First-principles data

tetragonal TlCuO [#82] by r2SCAN+rVV10 → heat of formation -0.58 eV atom⁻¹
YFe2Co [R-3m] by r²SCAN → heat of formation -0.07 eV atom⁻¹
orthorhombic Ca5Sb3 [#62] by r2SCAN+rVV10 → heat of formation -1.20 eV atom⁻¹
rhombohedral K3BiSe3 [#160] by PBE → heat of formation -0.89 eV atom⁻¹
rhombohedral Ag2Y2CdTe5 [#160] by PBE → heat of formation -0.82 eV atom⁻¹
Ba2FeSbO6 [P4/mmm] by HSE06 → heat of formation -2.20 eV atom⁻¹
LTO La2NiO4 by r²SCAN → heat of formation -2.97 eV atom⁻¹
monoclinic HoTa4C5 [#12] by PBE → heat of formation -0.56 eV atom⁻¹
CsPaO3 [Pm-3m] by r2SCAN+rVV10 → heat of formation -3.36 eV atom⁻¹
monoclinic RhCuAl [#10] by r²SCAN → heat of formation -0.71 eV atom⁻¹
MgBe2O3 [Cmc21] by HSE06 → heat of formation -2.79 eV atom⁻¹
KPrSiS4 [P21] by HSEsol → heat of formation -1.60 eV atom⁻¹
tetragonal TiFe4Si3 [#123] by r²SCAN → heat of formation -0.41 eV atom⁻¹
orthorhombic CsKCoO3 [#63] by r2SCAN+U → heat of formation -1.33 eV atom⁻¹
Cr2H(NH2)5 [Pm] by r2SCAN+rVV10 → heat of formation -0.42 eV atom⁻¹
Ga5Al(BO3)6 [P-1] by r²SCAN → heat of formation -2.44 eV atom⁻¹
orthorhombic BaB2Se6 [#64] by r²SCAN → heat of formation -0.70 eV atom⁻¹
trigonal ordered K0.5Li0.5ZnP [#164] by PBE → heat of formation -0.49 eV atom⁻¹
BaSn2 [P63mc] by r²SCAN → heat of formation -0.57 eV atom⁻¹
triclinic MgBe3V8O24 [#1] by r²SCAN → heat of formation -2.59 eV atom⁻¹
orthorhombic V2O3F [#63] by r2SCAN+U+rVV10 → heat of formation -2.67 eV atom⁻¹
Li4PbO4 [P-43m] by r2SCANh → heat of formation -1.70 eV atom⁻¹
tetragonal Ru2SiB2 [#139] by r²SCAN → heat of formation -0.46 eV atom⁻¹
cubic Rb3HgCl5 [#225] by r2SCAN+rVV10 → heat of formation -1.73 eV atom⁻¹